Simulation summary

## tetragonal CdSb2 [I4122]
r2SCAN results
isotropic shear modulus μ (Hill approximation): 16.31 GPa
Young's modulus E in the Hill approximation: 42.20 GPa
elastic stiffness c11: 40.14 GPa
elastic stiffness c12: 30.24 GPa
elastic stiffness c13: 26.43 GPa

## rhombohedral Zr6O3N [R32], R32-type order, 50% pairs of dissimilar atoms
SevenNet-l3i5 (machine-learned potential) results
isotropic shear modulus μ (Hill approximation): 63.36 GPa
Young's modulus E in the Hill approximation: 172.5 GPa
highest Γ-point phonon frequency of the simulation cell: 493.9 cm^-1
energy difference ΔE with respect to the R3 ordered configuration: 13.30 meV atom⁻¹
Hill-averaged Poisson ratio: 0.361
polycrystalline longitudinal sound velocity: 6.465 km s⁻¹

## cubic ScCoCuSn [F-43m]
PET-OMat-S (machine-learned potential) results
isotropic shear modulus μ (Hill approximation): 42.42 GPa
Young's modulus E in the Hill approximation: 113.5 GPa
elastic stiffness c11: 143.9 GPa
elastic stiffness c12: 102.7 GPa
elastic stiffness c44: 68.47 GPa
Hill-averaged Poisson ratio: 0.338

## tetragonal Mg6SnAl [P4/mmm], at the lattice parameters of Mg6GaAl
SevenNet-l3i5 (machine-learned potential) results
isotropic shear modulus μ (Hill approximation): 9.26 GPa
Young's modulus E in the Hill approximation: 26.20 GPa
elastic stiffness c11: 68.72 GPa
elastic stiffness c12: 42.88 GPa
elastic stiffness c13: 43.03 GPa
elastic stiffness c33: 67.90 GPa

## tetragonal Ca3GeSe4 [P4/mmm]
MACE-MPA-0 (machine-learned potential) results
isotropic shear modulus μ (Hill approximation): 32.00 GPa
Young's modulus E in the Hill approximation: 79.27 GPa
elastic stiffness c11: 94.29 GPa
elastic stiffness c12: 41.53 GPa
elastic stiffness c13: 18.72 GPa
elastic stiffness c33: 108.5 GPa

## orthorhombic Cr4C3O [Cmmm]
SevenNet-0 (machine-learned potential) results
remark: doubtful: it relaxed to a cell whose proportions differ from the given one's by over 8%
isotropic shear modulus μ (Hill approximation): 156.7 GPa
Young's modulus E in the Hill approximation: 401.2 GPa
Hill-averaged Poisson ratio: 0.280
polycrystalline longitudinal sound velocity: 9.291 km s⁻¹
isotropic aggregate VS: 5.137 km s⁻¹
Debye temperature from elastic wave velocities: 816.6 K

## orthorhombic Fe2Co3Pt2Ni [Amm2]
EAM (force field) results
remark: doubtful: it relaxed to a cell whose proportions differ from the given one's by over 8%
isotropic shear modulus μ (Hill approximation): 73.82 GPa
Young's modulus E in the Hill approximation: 199.7 GPa
Hill-averaged Poisson ratio: 0.352
polycrystalline longitudinal sound velocity: 4.947 km s⁻¹
isotropic aggregate VS: 2.362 km s⁻¹
Debye temperature from elastic wave velocities: 349.7 K

## orthorhombic ScSiGe [Cmcm]
PET-OMat-S (machine-learned potential) results
isotropic shear modulus μ (Hill approximation): 44.61 GPa
Young's modulus E in the Hill approximation: 112.6 GPa
Hill-averaged Poisson ratio: 0.262
polycrystalline longitudinal sound velocity: 5.532 km s⁻¹
isotropic aggregate VS: 3.142 km s⁻¹
Debye temperature from elastic wave velocities: 398.0 K

## Nb3Ti4Ge4 [Immm]
SevenNet-l3i5 (machine-learned potential) results
isotropic shear modulus μ (Hill approximation): 37.51 GPa
Young's modulus E in the Hill approximation: 103.5 GPa
Hill-averaged Poisson ratio: 0.379
polycrystalline longitudinal sound velocity: 5.349 km s⁻¹
isotropic aggregate VS: 2.361 km s⁻¹
Debye temperature from elastic wave velocities: 308.2 K

## monoclinic Zn2V2Se3S3 [Pm]
MACE-MPA-0 (machine-learned potential) results
isotropic shear modulus μ (Hill approximation): 21.66 GPa
Young's modulus E in the Hill approximation: 53.57 GPa
Hill-averaged Poisson ratio: 0.237
polycrystalline longitudinal sound velocity: 3.735 km s⁻¹
isotropic aggregate VS: 2.194 km s⁻¹
Debye temperature from elastic wave velocities: 263.0 K

## tetragonal Ti2MnAu9 [P4/mmm]
PET-OMat-S (machine-learned potential) results
isotropic shear modulus μ (Hill approximation): 11.25 GPa
Young's modulus E in the Hill approximation: 32.70 GPa
elastic stiffness c11: 128.1 GPa
elastic stiffness c12: 110.8 GPa
elastic stiffness c13: 108.2 GPa
elastic stiffness c33: 133.8 GPa

## orthorhombic SnGe2 [C2221]
GFN1-xTB (tight binding) results
remark: doubtful: it relaxed to a cell whose proportions differ from the given one's by over 8%
isotropic shear modulus μ (Hill approximation): 24.87 GPa
Young's modulus E in the Hill approximation: 66.90 GPa
Hill-averaged Poisson ratio: 0.345
theoretical Vickers hardness (Hv, empirical model): 3.756 GPa
polycrystalline longitudinal sound velocity: 3.949 km s⁻¹
isotropic aggregate VS: 1.922 km s⁻¹

## Al2AsSb [Aem2]
MACE-MPA-0 (machine-learned potential) results
isotropic shear modulus μ (Hill approximation): 28.72 GPa
Young's modulus E in the Hill approximation: 74.59 GPa
Hill-averaged Poisson ratio: 0.298
theoretical Vickers hardness (Hv, empirical model): 4.337 GPa
polycrystalline longitudinal sound velocity: 5.026 km s⁻¹
isotropic aggregate VS: 2.694 km s⁻¹

## tetragonal K2TeCl4I2 [I4/m]
PET-OMat-S (machine-learned potential) results
isotropic shear modulus μ (Hill approximation): 3.01 GPa
Young's modulus E in the Hill approximation: 7.72 GPa
elastic stiffness c11: 9.10 GPa
elastic stiffness c12: 1.90 GPa
elastic stiffness c13: 5.39 GPa
elastic stiffness c33: 12.99 GPa

## Zr4TlCdC2 [P-6m2]
PET-MAD-S 1.6 (machine-learned potential) results
isotropic shear modulus μ (Hill approximation): 53.50 GPa
Young's modulus E in the Hill approximation: 136.2 GPa
elastic stiffness c11: 212.8 GPa
elastic stiffness c12: 51.51 GPa
elastic stiffness c13: 51.40 GPa
elastic stiffness c33: 170.7 GPa

## orthorhombic Al4NP2Sb [Pmm2]
PET-MAD-S 1.6 (machine-learned potential) results
isotropic shear modulus μ (Hill approximation): 42.38 GPa
Young's modulus E in the Hill approximation: 108.9 GPa
Hill-averaged Poisson ratio: 0.285
polycrystalline longitudinal sound velocity: 6.525 km s⁻¹
isotropic aggregate VS: 3.577 km s⁻¹
Debye temperature from elastic wave velocities: 443.8 K